First-principles data

Calculations on HgZnSTe (P3m1) (-0.75% biaxial strain in the (0001) plane) with r²SCAN (remark: doubtful: the gap is so narrow that the bands may be crossed or inverted) yield a calculated bandgap of 0.06 eV.

With GGA-PBE, we obtain for α-Si<sub>3</sub>N<sub>4</sub> (-0.8% uniaxial strain along [11-20]) a cell parameter a of 7.806 Å, a c-axis lattice parameter of 5.668 Å, a ρ<sub>calc</sub> of 3.131 g cm⁻³, a mean nearest-neighbour distance of 1.737 Å, a minimum first-shell coordination distance d<sub>min</sub> of Si of 1.731 Å and a distance from Si to its farthest first-shell neighbor of 1.760 Å. Experiment gives unstrained Si3N4 (nierite (α), P31c) a = 7.74, c = 5.61 Å (electron diffraction). Experiment gives unstrained Si3N4 (α, P31c) a density of 3.2 g/cm³ (300 K).

Calculations on KYInTaO<sub>6</sub> (P4mm, no. 99) with LDA yield an electron band mass of 0.41 m₀.

With r²SCAN, we obtain for NbMoCSi (R3m, no. 160) a mean atomic volume of 13.6 Å³/atom.